First-principles data

cubic aluminum [Fm$\bar{3}$m], Se_Al at the (111) intrinsic stacking fault
functional: r2SCAN (VASP)
remark: not checked against measurements; a lower structure may be missing
segregation energy at the site closest to the fault plane (negative = bound): -0.148 eV

HfO$_2$ + 12.5 at.% Lu + 12.5 at.% Ta (cation basis), orthorhombic Pbca, antipolar, no applied stress, one SQS realization with cell contents Hf$_{24}$Lu$_4$Ta$_4$O$_{64}$
functional: r2SCAN+rVV10
effective coordination number of Lu: 6.8
mean bond length at Lu sites: 2.222 angstrom
effective coordination number of Hf: 6.8
mean bond length at Hf sites: 2.134 angstrom
effective coordination number of Ta: 6.7
mean bond length at Ta sites: 2.047 angstrom

beta-gallium oxide, interstitial sodium (Na$_\text{i}$) diffusion, path: the lowest for long-range travel along one line, charge +1
functional: r2SCAN
remark: not checked against measurements
lowest eigenvalue of the saddle-point elastic dipole tensor relative to the orientation-averaged ground state (positive for lattice expansion): -5.1 eV
middle principal value of the elastic dipole difference between the transition state and the orientational average of the ground state, positive for expansion: 1.2 eV
largest principal value of the saddle-point elastic dipole tensor relative to the orientationally averaged ground-state dipole tensor (positive for lattice expansion): 7.1 eV

gas-phase protolysis Pt(CH3)2(cod) + HCOOH → Pt(HCOO)(CH3)(cod) + CH4, cod: 1,5-cyclooctadiene
functional: ωB97M-V//ωB97X-D3(BJ)
Eckart tunneling coefficient of the highest-lying transition state at 100 °C: 2.1
Eckart tunneling coefficient of the highest-lying transition state at 200 °C: 1.6
Eckart tunneling coefficient of the highest-lying transition state at 300 °C: 1.3
Eckart tunneling coefficient of the highest-lying transition state at 400 °C: 1.2

hydroxylated MgO(111) with 13.1 bridging OH per nm², reaction O-H* + MgCp2 → O-Mg(C5H5)* + CpH (first ligand exchange), 0.91 nm² supercell
functional: r2SCAN+rVV10
d(Mg-O) of the new bond, product: 1.89 angstrom

SiH$_4$ on the (111) surface of nickel
functional: detailed balance with unit sticking on r2SCAN+rVV10//rev-vdW-DF2
remark: the same calculation in rev-vdW-DF2 missed its lab check on binding energies; some starts fell apart, so it may be short-lived
common logarithm of the desorption rate coefficient k$_{des}$ in s⁻¹ at 200 °C: -8.5
common logarithm of the desorption rate coefficient k$_{des}$ in s⁻¹ at 300 °C: -4.5
common logarithm of the desorption rate coefficient k$_{des}$ in s⁻¹ at 400 °C: -1.7

germanium-doped wurtzite AlN (18.8% of the cation sites) with 6.25% compensating cation vacancies, cell and ions relaxed to zero stress, one Al$_{36}$Ge$_9$N$_{48}$ SQS cell, single ferroelectric domain
functional: PBEsol
remark: not checked against measurements
elastic stiffness coefficient c11 (Voigt notation): 328 GPa
elastic stiffness coefficient c12 (Voigt notation): 116 GPa
elastic stiffness coefficient c13 (Voigt notation): 93 GPa
elastic stiffness coefficient c33 (Voigt notation): 310 GPa
elastic stiffness coefficient c44 (Voigt notation): 97 GPa

elementary step SiH$_3$N(CH$_3$)$_2$* + * → SiH$_2$N(CH$_3$)$_2$* + H* on Mo(321)
functional: harmonic transition-state theory on RPBE//rev-vdW-DF2
remark: it probably has a faster way to split
base-10 logarithm of the forward reaction rate constant in s⁻¹ at 200 °C: 13.0
base-10 logarithm of the forward reaction rate constant in s⁻¹ at 300 °C: 13.1
base-10 logarithm of the forward reaction rate constant in s⁻¹ at 400 °C: 13.1
300 °C reverse rate constant per site at unit coverages, log10(k/s⁻¹): 5.2
log10 of the probability of reaction per surface impingement from the gas at 300 °C: 0.0

clean (0001) facet of Ru, reaction HfCl4 → HfCl3* + Cl* at a full inhibitor layer of aniline (bound by aniline → C6H6N* + ½ H2; 1.9 per nm²), surface cell area 1.57 nm²
functional: optB88-vdW//r2SCAN+rVV10
remark: not checked against measurements
ΔE$_{TS}$ (vs. separated reactants): -2.78 eV
E$_{TS}$ − E$_{IS}$, with the adsorbed state as initial state (IS): 0.02 eV
ΔE‡ shift of the TS level by the inhibitor (inhibited − uninhibited, best site on each): -0.54 eV
energy change of reaction from isolated reactants to adsorbed products: -2.98 eV

amorphous In-Ga-Zn oxide (In:Ga:Zn = 3:1:1), In atom (neighbours O at 2.07, 2.10, 2.10, 2.14 and 2.43 Å; nearest metal Ga at 3.38 Å; 2.8 Å from the defect) at interstitial H (charge +1; as a hydroxyl; nearest metals In at 2.5 Å, In at 2.8 Å, In at 2.9 Å, In at 3.1 Å and In at 3.1 Å)
functional: r2SCAN
remark: such values missed their lab check, which had only other elements; a learned potential made the glass
¹¹⁵In nuclear quadrupole coupling constant (C_Q): 176 MHz
EFG asymmetry parameter η: 0.70

added Cu atom in a-La$_2$O$_3$, charge state +1, ground-state site in each structural model, averaged over models
functional: r2SCAN
remark: this method missed its lab check; a learned potential made the glass
d$_{NN}$ of Cu: 1.79 angstrom

CH$_3$CH$_2$CH$_2$CH$_2$* → CH$_3$CH$_2$CH$_2$CH* + H* on Al/Ni-terminated NiAl(110)
functional: r2SCAN+rVV10//rev-vdW-DF2
remark: the same calculation in rev-vdW-DF2 missed its lab check
forward activation barrier from the adsorbed reactant: 0.70 eV